Au at the Σ5 (001) twist grain boundary in bcc Mo, substituting for Mo 0.4 Å from the boundary plane, one solute atom per 0.99 nm² | DFT-r2SCAN (remark: this method missed its lab check) | E_seg relative to a substitutional site in bulk Mo (negative if bound): -1.16 eV